crystal & case & theory & remark & result \\
\hline
Cl/Si(100)-(2×1) with Cl-Si-Si-Cl dimers & etch step (*Si)2(*SiCl)Si• + CH3F(g) → (*Si)2(*SiCl)SiF + CH3(g) (the dangling bond taking F from CH3F), lateral cell size: 1.18 nm² & transition-state theory on RPBE//r2SCAN+rVV10 & r2SCAN+rVV10 missed its lab check on barriers; semilocal DFT tends to lower or remove radicals' barriers & log10 of the rate of passage through the TS in s⁻¹ per free site from the gas-phase reactant at 1 Torr and 25 °C -8.4; log10 of the rate of passage through the TS in s⁻¹ per free site from the gas-phase reactant at 1 Torr and 250 °C -3.3; log10 of the rate of passage through the TS in s⁻¹ per free site from the gas-phase reactant at 1 Torr and 600 °C -0.3 \\
a-SiO2 surface, OH coverage 4.1 nm⁻² & etch step (*O)3Si(OH) + HF(g) → (*O)2SiF(OH) + *OH (HF breaking the Si-O back bond), reactant-state bonds at one Si centre: r(Si–O) = 1.59/1.61/1.64/1.65 Å, cell area = 1.45 nm² & transition-state theory on RPBE//r2SCAN+rVV10 & r2SCAN+rVV10 missed its lab check on barriers; a higher saddle may lie on the way; one patch of a glass that a learned potential made; one site of one small amorphous model; the surface is metastable, as it has a lower form & lg(r/s⁻¹) per free surface site at 25 °C, starting from the gas at a pressure of 1 Torr -15.9; lg(r/s⁻¹) per free surface site at 250 °C, starting from the gas at a pressure of 1 Torr -8.2; lg(r/s⁻¹) per free surface site at 600 °C, starting from the gas at a pressure of 1 Torr -3.9; base-10 logarithm of the forward rate constant in s⁻¹ at 25 °C, with the adsorbed state as the initial state -12.2; base-10 logarithm of the forward rate constant in s⁻¹ at 250 °C, with the adsorbed state as the initial state -1.5; base-10 logarithm of the forward rate constant in s⁻¹ at 600 °C, with the adsorbed state as the initial state 4.2 \\